Computed values

With HSE06, we obtain for a carbon-on-silicon antisite neighboring an oxygen-on-carbon substitution in zinc-blende SiC (3C polytype, charge +1, spin 1/2, about C3v symmetry, nucleus: C with 4 Si at 1.88 to 1.89 Å, 4.4 Å from the atom with the most spin, mean of 3 alike) an isotropic ¹³C hyperfine coupling a of 23.8 MHz, an axial ¹³C hyperfine coupling b (A∥ = a + 2b) of 1.06 MHz, a net spin on the atom (in its Voronoi cell) of 0.013 electrons, a net s spin on the atom (in its PAW sphere) of 0.003 electrons and a net p spin on the atom (in its PAW sphere) of 0.006 electrons.
With HSE06, we obtain for a substitutional gold dopant in diamond (C) (charge +2, spin 1/2, about C3v symmetry, nucleus: C with 4 C at 1.53 to 1.57 Å, 2.56 Å from the atom with the most spin, mean of 6 alike) an isotropic ¹³C hyperfine coupling a of 5.19 MHz, an axial ¹³C hyperfine coupling b (A∥ = a + 2b) of 1.25 MHz, a net spin on the atom (in its Voronoi cell) of 0.008 electrons, a net s spin on the atom (in its PAW sphere) of 0.001 electrons and a net p spin on the atom (in its PAW sphere) of 0.006 electrons.
Calculations on C on B's site next to Mg on B's site in BN (space group F-43m) (charge -1, spin 1/2, about C1 symmetry, nucleus: C with 3 N at 1.40 to 1.48 Å, part of the defect and with the most spin) with HSE06 (remark: this charge is never the stable one) yield an isotropic ¹³C hyperfine coupling a of 238 MHz, an axial ¹³C hyperfine coupling b (A∥ = a + 2b) of 72.3 MHz, a net spin on the atom (in its Voronoi cell) of 0.563 electrons, a net s spin on the atom (in its PAW sphere) of 0.044 electrons and a net p spin on the atom (in its PAW sphere) of 0.377 electrons.